DFT results

| Formula | Symmetry | Method | Result |
|---|---|---|---|
| CuIrNi2Al4 | Pmm2 | MACE-MPA-0 (machine-learned potential) | Voigt–Reuss–Hill shear modulus 63.82 GPa; E$_{VRH}$ 171.3 GPa; Voigt-Reuss-Hill Poisson ratio ν$_{VRH}$ 0.342; isotropic aggregate V$_{P}$ 5.826 km s⁻¹; aggregate shear-wave velocity V$_{S}$ 2.852 km s⁻¹; Debye temperature Θ$_{D}$ from the average sound velocity 408.5 K |
| K2 O6 Sn1 Te1 | R3 | SevenNet-l3i5 (machine-learned potential) | Voigt–Reuss–Hill shear modulus 28.97 GPa; E$_{VRH}$ 74.84 GPa; elastic stiffness coefficient c$_{11}$ 149.9 GPa; elastic stiffness coefficient c$_{12}$ 72.07 GPa; elastic stiffness coefficient c$_{13}$ 20.74 GPa; elastic stiffness coefficient c$_{33}$ 71.38 GPa |